Computed values

crystal & space group & functional & static index of refraction (electronic only) & high-frequency dielectric constant ε$_∞$ & optical constant n at 589 nm & long-wavelength refractive-index anisotropy & optical birefringence at 589 nm & Abbe number \\
\hline
TlCa$_2$BiCl$_8$ & P2/m & r2SCAN+rVV10 shifted to the HSE06 gap & 1.88 & 3.52 & 1.93 & 0.016 & 0.013 & 23 \\
MnF2·2H2O & C2/m & r2SCAN+U+rVV10 shifted to the HSE06 gap & 1.48 & 2.19 & 1.49 & 0.061 & 0.060 & 79 \\